DFT results

When the aqueous [Ca(SO$_{4}$)(OH)(H$_{2}$O)$_{5}$]⁻ ion (distorted pentagonal bipyramidal, singlet, ligand bound by 1 sulfuryl O; ligand, in any protonation state: sulfate) is calculated with ωB97M-V/SMD//B3LYP-D4 with no outer waters, the IAO-derived charge on the calcium atom is 1.77 e, the Σq_IAO over the SO$_{4}$ ligand is -1.77 e, the mean IAO charge of the aqua ligands is -0.05 e, the IAO charge on the hydroxide ligand is -0.73 e and the maximum hydrogen IAO charge is 0.428 e.